Q: What does our DFT code (PBE) give for the Rh3Au/Ir(111) system at a strain of +1.5% and a temperature of 200 °C?
A: The d-band centre is -1.84 eV, the lowest exchange energy with the second layer is 0.24 eV, the C-O stretch of atop CO is 2028 cm⁻¹, the desorption temperature is 533 K and the CO coverage is 0.50 ML.

Task: estimate the VASP (RPBE) result for Pd3Au on Ag-covered Pd(111) with an applied strain of −1% at 50 °C.
Answer: d-band centre -1.46 eV, lowest exchange energy with the second layer 0.08 eV, CO adsorption energy -1.44 eV and CO coverage 0.28 ML

Task: estimate the RPBE result for Rh/Ru/Ir(111) at +2% strain, 50 °C.
Answer: d-band centre -1.70 eV, lowest exchange energy with the second layer 0.46 eV and CO adsorption energy -1.56 eV

Task: estimate the VASP (RPBE) result for the Pd3Ag/Rh(111) system at a strain of +2% and a temperature of 200 °C.
Answer: d-band centre -1.86 eV, lowest exchange energy with the second layer 0.67 eV, C-O stretch of atop CO 2052 cm⁻¹ and CO coverage 0.25 ML

Q: What does VASP (RPBE) give for +1.5% strained Au/Pd(111)?
A: The d-band centre is -2.97 eV, the lowest exchange energy with the second layer is 0.15 eV, the overpotential of oxygen reduction is 0.817 V and the dissolution potential is 1.63 V.

Task: estimate the VASP (RPBE) result for −1.2% strained Pt/Pd(111).
Answer: d-band centre -1.94 eV, lowest exchange energy with the second layer 0.02 eV, height of OH above the scaling line 0.31 eV, overpotential of oxygen reduction 0.542 V and overpotential of hydrogen evolution 0.20 V

Q: What does VASP (RPBE) give for Pd on Ir(111)?
A: The d-band centre is -2.02 eV, the lowest exchange energy with the second layer is 0.57 eV, the height of OH above the scaling line is 0.05 eV and the overpotential of oxygen reduction is 0.709 V.

Task: estimate the DFT code (PBE) result for the Rh3Ag/Rh(111) surface (T = 200 °C).
Answer: d-band centre -1.82 eV, lowest exchange energy with the second layer 0.82 eV, C-O stretch of atop CO 2016 cm⁻¹, desorption temperature 573 K and CO coverage 0.50 ML

Task: estimate the VASP (RPBE) result for Pd3Zn/Pd(111) at +2% strain, 180 °C.
Answer: d-band centre -1.45 eV, lowest exchange energy with the second layer -0.27 eV, CO adsorption energy -1.78 eV and C-O stretch of atop CO 2057 cm⁻¹

Q: What does VASP (RPBE) give for Ag3Pt on Re-covered Os(0001) with an applied strain of −0.2% at 190 °C?
A: The d-band centre is -4.11 eV, the lowest exchange energy with the second layer is 2.02 eV, the CO adsorption energy is -1.30 eV, the M-CO stretch of atop CO is 454 cm⁻¹ and the C-O stretch of atop CO is 2034 cm⁻¹.

Task: estimate the DFT code (PBE) result for Rh/Ru(0001) with an interlayer of Pt.
Answer: d-band centre -1.67 eV, lowest exchange energy with the second layer -0.65 eV, overpotential of oxygen reduction 1.35 V, overpotential of hydrogen evolution 0.52 V and dissolution potential 0.603 V

Q: What does our DFT code (PBE) give for Cu3Rh/Rh(111) under −1% strain?
A: The d-band centre is -2.14 eV, the lowest exchange energy with the second layer is 0.25 eV, the overpotential of oxygen reduction is 1.47 V and the overpotential of hydrogen evolution is 0.36 V.

Task: estimate the VASP (RPBE) result for Pd3Au/Ir(111) at +1% strain.
Answer: d-band centre -1.96 eV, lowest exchange energy with the second layer 1.00 eV, height of OH above the scaling line 0.09 eV and overpotential of oxygen reduction 0.627 V

Task: estimate the DFT code (PBE) result for the Au3Pd/Os(0001) system at a strain of +1% and a temperature of 150 °C.
Answer: d-band centre -3.81 eV, lowest exchange energy with the second layer 1.59 eV, CO adsorption energy -0.890 eV, M-CO stretch of atop CO 391 cm⁻¹ and CO coverage 0.014 ML

Q: What does VASP (RPBE) give for the Rh(111) surface under +2% strain at 180 °C?
A: The d-band centre is -1.71 eV, the lowest exchange energy with the second layer is 0.00 eV, the CO adsorption energy is -1.57 eV and the C-O stretch of atop CO is 2031 cm⁻¹.

Q: What does RPBE give for the Au(111) facet?
A: The d-band centre is -3.38 eV, the lowest exchange energy with the second layer is 0.00 eV and the height of OH above the scaling line is 0.10 eV.

Q: What does VASP (RPBE) give for Ag3Cu/Pd(111), 100 °C?
A: The d-band centre is -3.63 eV, the lowest exchange energy with the second layer is -0.21 eV, the C-O stretch of atop CO is 2020 cm⁻¹ and the desorption temperature is 145 K.

Task: estimate the DFT code (PBE) result for the Rh3Ge/Rh(111) system at a strain of −2% and a temperature of 220 °C.
Answer: d-band centre -1.96 eV, lowest exchange energy with the second layer 0.45 eV, CO adsorption energy -1.75 eV, C-O stretch of atop CO 2033 cm⁻¹ and CO coverage 0.50 ML

Q: What does VASP (RPBE) give for Ru(0001) with an overlayer of platinum, held at −2% strain and 285 °C?
A: The d-band centre is -2.61 eV, the lowest exchange energy with the second layer is 0.44 eV, the CO adsorption energy is -1.03 eV and the M-CO stretch of atop CO is 504 cm⁻¹.

Task: estimate the VASP (RPBE) result for Pt on Ir(111) at 200 °C.
Answer: d-band centre -2.41 eV, lowest exchange energy with the second layer 0.46 eV, M-CO stretch of atop CO 493 cm⁻¹, desorption temperature 310 K and CO coverage 0.11 ML

Q: What does VASP (RPBE) give for +2% strained Pt/Rh(111)?
A: The d-band centre is -2.25 eV, the lowest exchange energy with the second layer is 0.29 eV, the height of OH above the scaling line is 0.10 eV, the overpotential of oxygen reduction is 0.552 V and the overpotential of hydrogen evolution is 0.03 V.

Q: What does VASP (RPBE) give for −0.2% strained Pt/Cu/Ru(0001) at 190 °C?
A: The d-band centre is -2.16 eV, the lowest exchange energy with the second layer is -0.07 eV, the CO adsorption energy is -0.918 eV, the M-CO stretch of atop CO is 438 cm⁻¹ and the C-O stretch of atop CO is 2073 cm⁻¹.

Task: estimate the RPBE result for −2% strained Pt/Co/Ir(111) at 200 °C.
Answer: d-band centre -2.73 eV and lowest exchange energy with the second layer 0.65 eV

Q: What does our DFT code (PBE) give for Pd on Ru(0001) at 200 °C?
A: The d-band centre is -2.34 eV, the lowest exchange energy with the second layer is 1.00 eV, the M-CO stretch of atop CO is 440 cm⁻¹ and the desorption temperature is 435 K.